We ran LAK on Hf2CN (R-3m) and found that its density of states within about 0.4 eV of the Fermi level is 0.210 states/eV per atom. When SnPtS2TeSe (Pm) is calculated with PBE+D3(BJ), the density of states within about 0.4 eV of the Fermi level is 0.252 states/eV per atom and the energy of mixing from SnPtS2Se2 and SnPtS2Te2 in the P3m1 structure is 7.003 meV/atom. When Mo substituting for W (site 2 of 2) in WSiC2 (P3m1) (1 in 8) is calculated with PBEsol (remark: doubtful: the cells may differ in a second way, such as a distortion that only some of them made, so their differences needn't come from the stated change), the density of states within about 0.4 eV of the Fermi level is 0.359 states/eV per atom. When a neutral vacant W site (site 3 of 4) in TiW7 (P2/m) (calculated in a cell of 32 atoms) is calculated with PBE, the mean outward shift of the defect site's first shell of neighbours is -0.042 Å and the largest shift of a host atom is 0.062 Å. We ran PBE on a neutral vacant O site (next to 1 Ge and 2 Sn) in SnGeO4 (I41md) (calculated in a cell of 36 atoms) and found that its mean outward shift of the defect site's first shell of neighbours is -0.145 Å and its largest shift of a host atom is 0.577 Å. When the (001) facet of CdSnO3 (Pnma) (11.1 Å thin film) is calculated with PBE, the mean distance to the nearest neighbour is 2.121 Å, the distance between the film's outermost nuclei is 10.18 Å and the shortest distance between two atoms is 2.006 Å. When a two-dimensional structure of W2S3Se (Cm) (1-layer slab) is calculated with PBEsol (remark: doubtful), the ionization potential is 5.7 eV. We ran PBEsol on YTi2S4I (P4/mmm) and found that its formation energy is -1.4 eV per atom. We ran r2SCAN on the (001) facet of rutile RuO2 (7.7 Å thin film) and found that its density of states within about 0.2 eV of the Fermi level is 0.482 states/eV per atom. We ran PBE on the (10-10) facet of wurtzite GaAs (P63mc) (3.5 Å thin film) and found that its surface energy is 0.4 J/m². As measured, GaAs (F-43m) has a surface energy of 0.76 J/m² (single crystal, (110) face, double cantilever beam). When Sb substituting for Sn in Nb2CSn MAX phase (12.5% Sb-doped) is calculated with PBE, the density of states within about 0.4 eV of the Fermi level is 0.485 states/eV per atom. When the (001) facet of AgAl (I41/amd) (8.4 Å thin film) is calculated with PBE, the mean distance to the nearest neighbour is 2.858 Å, the distance between the film's outermost nuclei is 6.288 Å and the shortest distance between two atoms is 2.857 Å. We ran SevenNet-0 (machine-learned potential) on the (11-20) facet of WAlN2 (P3m1) (5.9 Å thin film) and found that its surface energy is 1.0 J/m². When the (11-20) surface of Cd5SSe4 (R3m) (6.5 Å film) is calculated with RPBE (remark: doubtful: it includes the strain energy of another functional's geometry), the surface energy is 0.3 J/m². When Br substituting for S in Ga4TeSe2S (P3m1) (1 of 4 replaced) is calculated with PBEsol+D3(BJ) (remark: doubtful: it includes the strain energy of another functional's geometry), the substitution energy is 0.8 eV. We ran vdW-DF-C09 on SiV2MoO10 (P-4) and found that its hole mass (harmonic mean over directions) is 2.247 m_e.